Computed values

Within PET-OMAD-S+D3(BJ) (machine-learned potential), ordered Ba0.25Sr0.25Ca0.5S (Cmmm, orthorhombic) is found to have a heat of formation of -2.28 eV/atom.
Within PBEsol, Li2ScTlS2Se2 (P1) is found to have a heat of formation of -1.05 eV/atom.
Within r2SCAN, FTeY (P63mc, hexagonal) is found to have a heat of formation of -2.74 eV/atom.
Within LDA, ordered Cd0.4Mg0.6S0.2Te0.8 (R3m, rhombohedral) (remark: doubtful: it includes the strain energy of another functional's geometry) is found to have a heat of formation of -0.67 eV/atom.